formula  measured  method  remark  result
tetragonal ZrO<sub>2</sub>(100)/MgGeN<sub>2</sub>(010) interface  -  r²SCAN+rVV10  -  work of separation 1.71 J/m²; shortest distance across 1.86 Å; interface dipole -1.48 eV
Cu<sub>2</sub>SnS<sub>3</sub>(010)/CuInS<sub>2</sub>(110) interface  -  r²SCAN+rVV10  -  work of separation 1.32 J/m²; shortest distance across 2.27 Å; interface dipole 0.289 eV
Rh(001)–TiN(001) interface  -  r²SCAN+rVV10  -  work of separation 3.36 J/m²; work of adhesion (at most twice the metal's surface energy) 3.36 J/m²; contact angle 84.7 degrees; spacing 2.02 Å
Ga<sub>2</sub>AsP(100) [zincblende (110)]/Cu<sub>3</sub>TaSe<sub>4</sub>(110) heterojunction  -  r²SCAN+rVV10 with HSE06 band edges  -  valence offset (film less substrate) 0.183 eV; conduction offset (film less substrate) -0.452 eV
Ga<sub>0.875</sub>In<sub>0.125</sub>N/Al<sub>0.875</sub>In<sub>0.125</sub>N, strained to GaN (0001)  -  HSE06 with spin–orbit coupling  -  electron barrier from the first layer into the second 0.987 eV; computed first layer's gap 2.75 eV; computed second layer's gap 4.34 eV
PtGe<sub>2</sub>(101)/BaO(100) interface  -  r²SCAN+rVV10  this method failed a lab check: work of separation  work of separation 1.21 J/m²
interface between Cu and InAs(100)  Cu on InAs: Schottky barrier for holes 0.38 eV ((110) face, 80 K, p-type, atomically clean or etched surface)  r²SCAN with HSE06 band edges  this method failed a lab check: a barrier's change between two contacts on one III–V crystal; this method failed a lab check: a barrier's change between two nitrides or other such compounds on Si or Ge  electron barrier -0.331 eV; hole barrier 0.580 eV
Al(111)/ZrS<sub>2</sub>(0001) interface  -  r²SCAN+rVV10  this method failed a lab check: work of separation  work of separation 0.594 J/m²